Computed values

r²SCAN+rVV10 with HSE06 band edges predicts that F-43m CdS(110) on P21/c SrBiO3(10-1), lattice match 2 has a valence band discontinuity ΔE_v (positive if higher in CdS) of 0.155 eV and a conduction band discontinuity ΔE_c (positive if higher in CdS) of 1.18 eV. r²SCAN predicts that Ca4SnSb3 (P3m1) has a computed E_gap of 0.00 eV. PBEsol with HSE06's edges gives orthorhombic hafnium monoboride (Cmcm) (partner: GaN(10-10)) an electron barrier height of the Schottky contact to GaN(10−10) (PBEsol, band edges from HSE06) of 1.12 eV and a Schottky barrier E_F − E_V at the junction with GaN(10−10) (PBEsol + HSE06 band edges) of 2.08 eV. r²SCAN+rVV10 gives R-3m Ti5Al2C3(0001) deposited on P63mc AlN(10-10), lattice match 4 a shortest interatomic distance across the interface of 2.10 Å and a dipole-induced potential shift at the interface of 1.30 eV.